Calculated properties

We ran HSE on the complex formed by an Al-on-Hf substitution and a W-on-Hf substitution (AlHf–WHf) in ordered Hf0.5Zr0.5O2 in Pc (polar orthorhombic phase, Hf and Zr in alternate (001) planes, charge -2, spin 3/2, about C1 symmetry, nucleus: Zr with 7 O at 2.04 to 2.24 Å, 3.39 Å from the atom with the most spin) (remark: not checked against measurements) and found that its ⁹¹Zr nuclear quadrupole coupling constant (NQCC) is 16.3 MHz and its quadrupole asymmetry parameter is 0.74. We ran HSE on Sc on Zr's site next to Ti on Zr's site in monoclinic ZrO2 in P21/c (charge 0, spin 1/2, about C1 symmetry, nucleus: Zr with 7 O at 2.06 to 2.26 Å, 2.26 Å from the atom with the most spin) (remark: a lower, rearranged state exists) and found that its ⁹¹Zr nuclear quadrupole coupling constant (NQCC) is -32.7 MHz, its quadrupole asymmetry parameter is 0.63, its net spin within the atom's Voronoi cell is -0.014 electrons, its spin-up minus spin-down s occupation in the atom's PAW sphere is -0.002 electrons, its p-projected spin magnetization within the atom's PAW sphere is -0.001 electrons and its atomic d spin population ρd (PAW sphere) is -0.010 electrons.